{"compound": "amorphous hafnium zirconium oxynitride (Hf0.54Zr0.46O1.15N0.567)", "method": "r2SCAN+rVV10", "remark": "a learned potential made the glass", "volumetric mass density [g cm⁻³]": 7.814, "Young's modulus [GPa]": 156, "average coordination number of the cations": 6.03, "mean nearest-neighbour bond distance [angstrom]": 2.134, "formation energy per atom [eV atom⁻¹]": -2.99}
{"compound": "a-Se0.44Ga0.28Ge0.28", "method": "r2SCAN with HSE06's shift", "remark": "a learned potential made the glass; this method failed a lab check: Tauc gap, between like materials", "calculated Tauc-plot optical bandgap [eV]": 0.904}
{"compound": "amorphous hafnium yttrium aluminum oxynitride (Hf0.58Y0.3Al0.12O0.84N0.633)", "method": "r2SCAN with HSE06's shift", "remark": "a learned potential made the glass", "calculated Tauc-plot optical bandgap [eV]": 3.52, "n(633 nm)": 2.304}
{"compound": "amorphous lanthanum aluminum hafnium oxynitride (La0.51Al0.33Hf0.16O0.678N0.601)", "method": "r2SCAN+rVV10", "remark": "a learned potential made the glass", "volumetric mass density [g cm⁻³]": 6.063, "Young's modulus [GPa]": 95.4, "average coordination number of the cations": 5.31, "mean nearest-neighbour bond distance [angstrom]": 2.285, "formation energy per atom [eV atom⁻¹]": -2.56}
{"compound": "a-Te0.7Sb0.25Ge0.05", "method": "r2SCAN+rVV10", "remark": "a learned potential made the glass", "volumetric mass density [g cm⁻³]": 5.813, "Young's modulus [GPa]": 20.7, "average CN": 2.59, "mean nearest-neighbour bond distance [angstrom]": 2.860, "formation energy per atom [eV atom⁻¹]": 0.0320}
{"compound": "amorphous Ge25Sb20Se31Te24", "method": "r2SCAN with HSE06's shift", "remark": "a learned potential made the glass; this method failed a lab check: Tauc gap, between like materials", "calculated Tauc-plot optical bandgap [eV]": 0.812}
{"compound": "amorphous Si61Mg39 oxynitride with 55% N", "method": "r2SCAN with HSE06's shift", "remark": "a learned potential made the glass", "calculated Tauc-plot optical bandgap [eV]": 4.53, "n(633 nm)": 1.840}
{"compound": "a-Al0.5La0.36Si0.14O1.57", "method": "DFT (r2SCAN)", "remark": "a learned potential made the glass", "formation energy per atom [eV atom⁻¹]": -3.346}